First-principles data

We ran r2SCAN+U on Cu2V3Sb(PO4)6 (P1) and found that its Bader partial charge averaged over Cu sites is 1.15 e, its Bader partial charge averaged over V sites is 2.14 e, its Bader partial charge averaged over Sb sites is 3.32 e, its Bader partial charge averaged over P sites is 3.90 e and its Bader partial charge averaged over O sites is -1.48 e.
We ran r2SCAN meta-GGA on hexagonal Al2CaP2 (P63/mmc, hexagonal) and found that its Bader partial charge averaged over Ca sites is 1.43 e and its Bader partial charge averaged over P sites is -2.21 e.
We ran r2SCAN+rVV10 on monoclinic C6H10S (C2/c, monoclinic) and found that its Bader partial charge averaged over C sites is -0.08 e, its Bader partial charge averaged over H sites is 0.05 e and its Bader partial charge averaged over S sites is -0.03 e.
We ran r2SCAN meta-GGA on monoclinic Al5Ga2Mg4 (P2/m, monoclinic) and found that its Bader partial charge averaged over Mg sites is 1.53 e, its Bader partial charge averaged over Ga sites is -1.33 e and its Bader partial charge averaged over Al sites is -0.70 e.
When rhombohedral BaIn3Sr3 (R-3m, rhombohedral) is calculated with r2SCAN meta-GGA, the Bader partial charge averaged over Ba sites is 1.02 e, the Bader partial charge averaged over Sr sites is 1.26 e and the Bader partial charge averaged over In sites is -1.60 e.
When Ti2Co7 (Fmmm) is calculated with r2SCAN meta-GGA, the Bader partial charge averaged over Ti sites is 1.43 e and the Bader partial charge averaged over Co sites is -0.41 e.
When CrAu6Zn2 (P-1) is calculated with r2SCAN meta-GGA, the Bader partial charge averaged over Cr sites is 0.97 e, the Bader partial charge averaged over Au sites is -0.37 e and the Bader partial charge averaged over Zn sites is 0.64 e.
We ran r2SCAN meta-GGA on tetragonal Ca2MgSn4Zn3 (P-4m2, tetragonal) and found that its Bader partial charge averaged over Ca sites is 1.43 e, its Bader partial charge averaged over Mg sites is 1.52 e, its Bader partial charge averaged over Zn sites is -0.16 e and its Bader partial charge averaged over Sn sites is -0.97 e.
We ran r2SCAN meta-GGA on tetragonal NiPd3Sc4 (P4/mmm, tetragonal) and found that its Bader partial charge averaged over Sc sites is 1.57 e, its Bader partial charge averaged over Ni sites is -1.54 e and its Bader partial charge averaged over Pd sites is -1.58 e.
When Ti8Nb2Rh (C2/m) is calculated with r2SCAN meta-GGA, the Bader partial charge averaged over Ti sites is 0.62 e, the Bader partial charge averaged over Nb sites is -1.15 e and the Bader partial charge averaged over Rh sites is -2.67 e.
We ran r2SCAN+rVV10 on triclinic C24H37AuCl4O10 (P-1, triclinic) and found that its Bader partial charge averaged over Au sites is 0.81 e, its Bader partial charge averaged over H sites is 0.13 e, its Bader partial charge averaged over C sites is 0.32 e, its Bader partial charge averaged over O sites is -1.17 e and its Bader partial charge averaged over Cl sites is -0.42 e.
When monoclinic Au2Cs3O4 (C2, monoclinic) is calculated with r2SCAN meta-GGA, the Bader partial charge averaged over Cs sites is 0.84 e, the Bader partial charge averaged over Au sites is 0.81 e and the Bader partial charge averaged over O sites is -1.03 e.